C4N5S3 (P-1), at 3 GPa / LDA / near-Fermi-level density of states (DOS, window half-width ≈ 0.4 eV) 0.157 states/eV per atom
Ta₈Co₂AlGa (P422, No. 89) / optB88-vdW / near-Fermi-level density of states (DOS, window half-width ≈ 0.4 eV) 0.839 states/eV per atom
Ti₅CrMn₆ (Immm, No. 71), at 5 GPa / vdW-DF-C09 / near-Fermi-level density of states (DOS, window half-width ≈ 0.4 eV) 0.902 states/eV per atom
BaLa₅Se₈ (I4̄, No. 82) / HSE06 / near-Fermi-level density of states (DOS, window half-width ≈ 0.4 eV) 0.491 states/eV per atom